Task: estimate the LAK result for YAl6 (P4/nbm).
Answer: mean density of states in a window of roughly ±0.4 eV centred on E_F 0.257 states/eV per atom